reaction Si(NCO)(g) → Si(g) + NCO(g); r2SCAN-D4//ωB97X-D3(BJ) (remark: not checked against measurements); bond dissociation energy at 0 K: 4.65 eV
hydrogenated amorphous SiCN with 21 atomic percent hydrogen (simulated as Si46N32C26H28), reaction Si-H + NH3 → Si-NH2 + H2 of one molecule with one Si-H bond, lowest among the bonds of this kind examined; PBE0-D3(BJ) on r2SCAN+rVV10 geometries (remark: the same calculation in r2SCAN+rVV10 missed its lab check on reaction energies; the glass is a bond-switching model; this glass's gap and easiest reactions may be those of defects); reaction energy (from the free gas and the empty glass, with the by-product removed to the gas, negative if favourable): -0.80 eV
hexagonal gallium(III) nitride, gallium-on-nitrogen antisite, charge +3, spin 1/2, about Cs symmetry, nucleus: Ga with 3 N at 1.85 to 1.99 Å and 1 Ga at 2.39 Å, 2.39 Å from the atom with the most spin, mean of 2 alike; hybrid DFT (HSE06) (remark: this charge is never the stable one); quadrupole coupling eQVzz/h of ⁶⁹Ga: 76.0 MHz; field-gradient asymmetry η: 0.70; net spin on the atom (in its Voronoi cell): 0.060 electrons; net s spin on the atom (in its PAW sphere): 0.003 electrons; net p spin on the atom (in its PAW sphere): 0.026 electrons; net d spin on the atom (in its PAW sphere): 0.004 electrons
W(OH)Cl4_ads → WOCl4_ads + H_ads on silicon-terminated tetragonal WSi2(112); optB88-vdW//rev-vdW-DF2 (remark: this method puts whole depositions too far uphill; the surface itself rearranges); reaction energy (each species adsorbed separately): -0.59 eV
bare Ir(111), O atom (in CO; bonded to C) of reacted COS (split into CO (on Ir) and S (on Ir)), coverage 0.98 per nm²; PBEsol ΔSCF on r2SCAN+rVV10 geometries (remark: not checked against measurements; other products may be lower); core-level O 1s binding-energy shift (relative to O bonded to C in gaseous COS, after adding the adsorbate-free surface's work function): -2.61 eV
HN(CH3)2 adsorbate on PtSi(011) with Si termination, indexed with axes b < a < c; r2SCAN+rVV10//rev-vdW-DF2 (remark: the same calculation in rev-vdW-DF2 missed its lab check); adsorption energy (negative if bound): -1.93 eV; formation energy (against CH4(g), NH3(g) and H2(g)): 0.18 eV
non-crystalline In–Ga–Zn oxide with [In]:[Ga]:[Zn] = 3:1:1, O atom (bonded to 2 In and 2 Zn; 3.76 Å from the defect) at interstitial H (charge +1; as a hydroxyl; nearest metals Ga at 2.5 Å, Zn at 2.6 Å, In at 2.7 Å, In at 2.9 Å and In at 3.1 Å); LAK on r2SCAN geometries (remark: such values missed their lab check; a learned potential made the glass); quadrupole coupling C_Q of ¹⁷O: -4.36 MHz
Si-N acid hydrolysis step in wet etching of H-rich nitride or polysilazane by aqueous H3O⁺ (cluster model SiH3-NHSiH3), microsolvated by 3 extra waters, 1 mol/L etchant, associative route; ωB97M-V/SMD//B3LYP-D4 (remark: this method missed its lab check; the change with temperature is unreliable; rough, as its top isn't a saddle; ωB97M-V's Si-N barriers are far below those from measured etch rates); Gibbs energy barrier at 80 °C (largest rise from the reactants or any minimum reached first): 47.1 kJ/mol; log10 of the Eyring rate per bond in s⁻¹ (80 °C, 1 mol/L of etchant): 5.9; Gibbs energy barrier at 160 °C (largest rise from the reactants or any minimum reached first): 58.8 kJ/mol; log10 of the Eyring rate per bond in s⁻¹ (160 °C, 1 mol/L of etchant): 5.9